Calculated properties

r2SCAN+rVV10 run on LiTlPb2Cl6 (space group R3) finished: conduction-band density-of-states effective mass = 4.8 m_e, N_c at room temperature = 2.6e+20 per cm³, spacing of the two lowest CBs = 0.14 eV, effective hole mass = 1.0 m_e, hole density-of-states effective mass = 0.95 m_e, effective density of states for holes at room temperature = 2.3e+19 per cm³